DFT results

Si2Cl6* → SiCl2SiCl3* + Cl* on NbSi2(10-12), Si-terminated, 6.5 CH3 nm⁻² precoverage, 1.53 nm² surface supercell; optB88-vdW//rev-vdW-DF2 (remark: the same calculation in rev-vdW-DF2 missed its lab check on clean surfaces' barriers; the surface itself rearranges; the layer rearranges into a higher form than its reference, and a lower one may exist; may include a further rebuilding of the surface; no saddle, and the path may rise further); energy of the proposed path's top above the adsorbed reactant 1.61 eV
reaction Ni(tmeda)Cl2* → NiCl2* + tmeda* on Al-terminated Ni2Al3(10-11), tmeda: tetramethylethylenediamine; optB88-vdW//rev-vdW-DF2 (remark: the same calculation in rev-vdW-DF2 missed its lab check; it probably has a faster way to split; no saddle, and the path may rise further); energy of the proposed path's top above the adsorbed reactant 0.36 eV; energy of the proposed path's top relative to the gas-phase reactant -4.67 eV
iodine loss from adsorbed SiBrI (SiBrI* → SiBr* + I*) on the Mo/Si-terminated (110) slab of tetragonal MoSi2; r²SCAN+rVV10//rev-vdW-DF2 (remark: the same calculation in rev-vdW-DF2 missed its lab check; no saddle, as the path falls straight to the products); energy of the proposed path's top above the adsorbed reactant 0.07 eV
the reaction SiClI* → SiI* + Cl* on Si/Ti-terminated Ti5Si3(0001); r²SCAN+rVV10//rev-vdW-DF2 (remark: the same calculation in rev-vdW-DF2 missed its lab check; run without spin, with rev-vdW-DF2's change with spin added; the program warned about an electronic state; no saddle, and the path may rise further); energy of the proposed path's top above the adsorbed reactant 0.29 eV
the reaction Ru(EtCp)(dmpd)* → Ru(cyclo[C(CH2CH3)CCHCHCH])(dmpd)* + H* on Ru(10-15), dmpd: 2,4-dimethylpentadienyl; rev-vdW-DF2 (remark: this method missed its lab check; the barrier may be far too high, as the path may not begin at the reactant's lowest pose; no saddle, as the path falls straight to the products); energy of the proposed path's top above the adsorbed reactant 0.38 eV; energy of the proposed path's top relative to the gas-phase reactant -3.74 eV
reaction MoCp2Cl2* → MoCp2Cl* + Cl* on Mo(110) precovered with 6.8 Cl per nm², 1.75 nm² surface supercell; rev-vdW-DF2 (remark: this method missed its lab check on clean surfaces' barriers; an adsorbed state may be short-lived; no saddle, as the path falls straight to the products); energy of the proposed path's top above the adsorbed reactant 0.24 eV
the reaction N2O* → N2* + O* on Ir(111) precovered with 1.9 (EtCp) per nm², 1.61 nm² cell; RPBE//rev-vdW-DF2 (remark: no saddle was found on the path; the reactant is unbound in this method, so this means little); energy of the proposed path's top above the adsorbed reactant 0.15 eV
dissociation of adsorbed SiI3N(CH3)2 into SiI2N(CH3)2* and I* on Si-terminated Mo5Si3(110); optB88-vdW//rev-vdW-DF2 (remark: the same calculation in rev-vdW-DF2 missed its lab check; no saddle was found on the path); energy of the proposed path's top above the adsorbed reactant 0.06 eV; energy of the proposed path's top relative to the gas-phase reactant -1.06 eV
reaction Al(dmap)(CH3)2* → Al(dmap)(CH3)* + CH3* on Al-terminated NiAl(100), dmap: 1-dimethylamino-2-propoxide; RPBE//rev-vdW-DF2 (remark: no saddle, as the path falls straight to the products; the top lies below the separated reactants or products); energy of the proposed path's top above the adsorbed reactant -0.04 eV; energy of the proposed path's top relative to the gas-phase reactant -0.60 eV
adsorbed Al(C2H5)2I → adsorbed Al(C2H5)2 + adsorbed I on θ-CuAl2(101) with Al/Cu termination; r²SCAN+rVV10//rev-vdW-DF2 (remark: the same calculation in rev-vdW-DF2 missed its lab check; a bond is so stretched that an adsorbate may be little more than its pieces; no saddle was found on the path; the top lies below the separated reactants or products); energy of the proposed path's top above the adsorbed reactant 0.00 eV
reaction AlH(CH3)2* → AlH(CH3)* + CH3* on Al-terminated RuAl(100) precovered with 3.1 (Cp) per nm², 1.61 nm² surface supercell; r²SCAN+rVV10//rev-vdW-DF2 (remark: the same calculation in rev-vdW-DF2 missed its lab check on clean surfaces' barriers; an adsorbed state may be short-lived; no saddle, and the path may rise further); energy of the proposed path's top above the adsorbed reactant 0.47 eV
reaction Al(MeCp)(CH3)2* → Al(MeCp)(CH3)* + CH3* on Al-terminated D023-ZrAl3(110); RPBE//rev-vdW-DF2 (remark: no saddle was found on the path); energy of the proposed path's top above the adsorbed reactant 0.00 eV; energy of the proposed path's top relative to the gas-phase reactant -0.15 eV